Simulation summary

With SevenNet-0 (machine-learned potential), we obtain for indium monotelluride (Fm-3m) ((001) plane strained biaxially by -1%) an E<sub>strain</sub> of 1.367 meV per atom and a mean biaxial stress (tension positive) of -0.720 GPa. With r²SCAN, we obtain for Ni<sub>3</sub>SSe<sub>2</sub> (Cmcm) a calculated band-gap energy of 0.0 eV. Calculations on Zn<sub>2</sub>Cd<sub>5</sub>SSe<sub>6</sub> (R3m) ((10-10) plane strained biaxially by +4.5%) with MACE-MPA-0 (machine-learned potential) yield an E<sub>strain</sub> of 23.74 meV per atom and a mean biaxial stress (tension positive) of 3.026 GPa. Calculations on PbFCl-type SrFBr ([001]–[110] shear strain: +5.4%) with HSE06@PBE yield a calculated band-gap energy of 6.3 eV. With PBEsol, we obtain for HfZrCSe (R3m) (+1.2% biaxial strain in the (0001) plane) an E<sub>strain</sub> of 4.316 meV per atom and a mean biaxial stress (tension positive) of 3.644 GPa. Calculations on GaAl2PAs2 (P3m1) (at 1 GPa) with PBEsol yield a volume per atom of 22 Å3/atom. Calculations on AgIrW<sub>2</sub> (Pmm2) with revTPSS yield a density of states within about 0.2 eV of the Fermi energy of 0.648 states/eV per atom and a Fermi velocity averaged over the Fermi surface of 4.030 10⁵ m/s. Calculations on Be<sub>4</sub>SeTe<sub>3</sub> (P-4m2) with GW (G0W0@PBE) yield a calculated E<sub>g</sub> (direct) of 2.778 eV.